crystal	symmetry	case	theory	result	experiment
NaO2	-	slab model of the (010) surface, about 8 Å thick, with N for the outermost O	r2SCAN meta-GGA	work function Φ 4.16 eV	-
monoclinic ordered Hf0.5Zr0.5O2	Pc	(010) facet, 5.3 Å film	GGA-PBE	calculated lowest direct bandgap 3.908 eV	-
C15 NbCr2	-	W replacing Cr, 1 in 16	PET-OMat-S (machine-learned potential)	substitution energy E_sub 0.32 eV	-
α-PbO2-type GeO2	Pbcn	-	SevenNet-0+D3(BJ) (machine-learned potential)	heat of formation -1.73 eV atom⁻¹	GeO2 (amorphous): formation enthalpy -128.4 kcal/mol (298 K)
diamond-cubic Ge	Fd-3m	(111) surface, 16.6 Å film, hydrogen-capped	GGA-PBE	E_vac − E_CBM 4.22 eV	-
tetragonal HfZr2TiO8	I-4	neutral interstitial Cu, 24-atom cell, from the pure elements	GGA-PBEsol	energy of formation 4.30 eV	-
Bi2Te2S	-	neutral missing Te atom in a sheet, 35-atom cell	GGA-PBE	E_vac − E_CBM 4.39 eV	-
monoclinic Bi3SbTe6	Cm	Br replacing Te (site 1 of 6), 1 in 18	PET-OMat-S+D3(BJ) (machine-learned potential)	substitution energy E_sub -0.73 eV	-
orthorhombic SrSi2	Pnma	neutral missing Sr atom (9-fold site), 24-atom cell, Si-rich	GGA-PBEsol	energy of formation 3.15 eV	-
CdHgAsI	R3m	-	GGA-PBE	unit cell dimension a 4.591 Å; c 23.23 Å; ρ_calc 6.049 g/cm3; average nearest-neighbor distance 2.723 Å; minimum atomic pair distance r_min 2.548 Å	-
ZnTe	-	slab model of the (10-10) surface, about 11 Å thick, with S for the outermost Te	WC	valence band maximum below the vacuum level 5.41 eV	-
Ru5Pt3	P-6m2	Au substituting for Pt (next to 9 Pt and 3 Ru), 8.33% Au	r2SCAN meta-GGA	unit cell dimension a 2.729 Å; c 17.77 Å; mean dopant-site bond length (CN = 12) 2.788 Å; ΔV_atom/V_atom 0.444 %	-